{"formula": "LuTaO4 (lutetium tantalate)", "sg": "I41/a, #88", "xc": "HSE06", "onset of strong absorption (10 per μm) [eV]": 6.464, "reflectance at 589 nm [%]": 11.61, "refractive index at 589 nm": 2.034, "extinction coefficient at 589 nm": 0.000, "refractive index at 193 nm": 2.759, "extinction coefficient at 193 nm": 0.112}
{"formula": "CaZnO2(001)", "sg": "Pnma, #62", "case": "5.3 Å thick film", "xc": "r2SCAN+D3(BJ)-ATM", "ionization energy [eV]": 5.88}
{"formula": "Ge3Si4C3", "sg": "Cm, #8", "case": "neutral native Si interstitial, 30-atom supercell", "xc": "r2SCAN", "largest shift of a host atom [Å]": 0.983}
{"formula": "YSi2", "sg": "P6/mmm", "case": "Bi substituting for Si, 1 in 16", "xc": "r2SCAN", "density of states within about 0.4 eV of the Fermi level [states/eV per atom]": 0.473}
{"formula": "ordered In0.5Ga0.5S0.5Te0.5", "sg": "P-6m2, #187", "case": "neutral Te on the S site, 32-atom cell, μi = μi(pure element)", "xc": "LDA", "remark": "doubtful: it includes the strain energy of another functional's geometry", "formation energy [eV]": 0.28}
{"formula": "VMnGa", "sg": "I4mm, #107", "case": "neutral Ga vacancy, 27-atom cell, μi = μi(pure element)", "xc": "r2SCAN+SOC", "formation energy [eV]": 2.30}
{"formula": "InAlPSb", "sg": "P1", "case": "neutral Al vacancy (site 4 of 4), 32-atom cell", "xc": "PBEsol", "remark": "doubtful: it relaxed to a cell whose proportions differ from the given one's by over 8%", "calculated widest gap near the Fermi level [eV]": 0.231, "calculated gap between filled and empty levels [eV]": 0.000}
{"formula": "ordered Mg0.2Cd0.2Zn0.6Te(11-20)", "sg": "R3m, #160", "case": "4.4 Å thick film", "xc": "PET-OMat-S+D3(BJ) (machine-learned potential)", "surface energy [J/m²]": 0.37}
{"formula": "Ca2HfPt4Ga3", "sg": "P-4m2, #115", "case": "neutral Pt vacancy (site 2 of 3), 30-atom supercell", "xc": "PBEsol", "density of states within about 0.4 eV of the Fermi level [states/eV per atom]": 0.521}
{"formula": "Ni2B2ClF9", "sg": "P1, #1", "case": "distant dopant pair", "xc": "PBEsol+DMFT", "remark": "not the ground state", "largest lasting moment of a d shell in the paramagnet [μB]": 1.936, "largest instantaneous moment of a d shell [μB]": 1.952}
{"formula": "C6NH6Br3", "sg": "P21/m, #11", "xc": "HSE06@PBE", "calculated widest gap near the Fermi level [eV]": 4.496, "calculated gap between filled and empty levels [eV]": 4.496}
{"formula": "In8BiAs9", "sg": "Cm", "case": "middle pair", "xc": "r2SCAN+D3(BJ)", "remark": "doubtful: it includes the strain energy of another functional's geometry", "interaction energy of the pair (negative for attraction) [eV]": -0.079}
{"formula": "Ag8In2Sn", "sg": "P-1, #2", "case": "neutral Sn on the In site, 33-atom supercell", "xc": "OFR2", "density of states within about 0.4 eV of the Fermi level [states/eV per atom]": 0.291}
{"formula": "BaIn2O4", "sg": "P21/m, #11", "case": "substitutional Pb impurity at the In site (site 1 of 2), 1 out of 8", "xc": "r2SCAN+SOC", "substitution energy [eV]": 2.83}
{"formula": "perovskite zinc metagermanate", "sg": "Pnma, #62", "case": "substitutional B impurity at the Zn site, 1 out of 8", "xc": "HSE06", "remark": "doubtful: it includes the strain energy of another functional's geometry", "substitution energy [eV]": 1.32}
{"formula": "CrRh3", "sg": "Pm-3m, #221", "xc": "PBEsol", "density of states within about 0.4 eV of the Fermi level [states/eV per atom]": 0.980, "spin polarisation near the Fermi level [%]": 35.02, "largest spin moment on one atom [μB]": 1.665}
{"formula": "LaPdIn(10-10)", "sg": "P-62m, #189", "case": "6.6 Å thick film", "xc": "PBEsol", "density of states within about 0.2 eV of the Fermi level [states/eV per atom]": 0.795}
{"formula": "ordered Hf0.8Ti0.2N(100)", "sg": "I4/m, #87", "case": "7.0 Å thick film", "xc": "PBEsol", "surface energy [J/m²]": 2.20}
{"formula": "ordered In0.2Al0.8P0.2As0.8(010)", "sg": "Cm, #8", "case": "6.1 Å thick film", "xc": "LDA", "remark": "doubtful: it includes the strain energy of another functional's geometry", "surface energy [J/m²]": 0.93}
{"formula": "Cu2SiS3", "sg": "Cmc21, #36", "case": "substitutional B impurity at the Si site, 1 out of 6", "xc": "HSE06", "calculated widest gap near the Fermi level [eV]": 2.303, "calculated gap between filled and empty levels [eV]": 0.000, "measured": "undoped Cu2SiS3 (phase not stated): band gap 2.56 eV"}
{"formula": "MnS2O6F2", "sg": "P-3", "case": "sheet, 2 layers", "xc": "PBEsol+DMFT", "largest lasting moment of a d shell in the paramagnet [μB]": 4.862, "largest instantaneous moment of a d shell [μB]": 4.876}
{"formula": "ScBi2SbSe6", "sg": "Cm, #8", "xc": "PET-MAD-S 1.6+D3(BJ) (machine-learned potential)", "remark": "without LO-TO splitting", "highest zone-center phonon [cm⁻¹]": 243}
{"formula": "NaBiZr2O6", "sg": "R3, #146", "case": "substitutional Sn impurity at the Bi site, 1 out of 4", "xc": "LDA", "remark": "doubtful: it includes the strain energy of another functional's geometry", "substitution energy [eV]": 0.35}
{"formula": "AgNiTe2", "sg": "R-3m, #166", "case": "neutral native Ni interstitial, 28-atom supercell", "xc": "PBEsol", "density of states within about 0.4 eV of the Fermi level [states/eV per atom]": 0.546}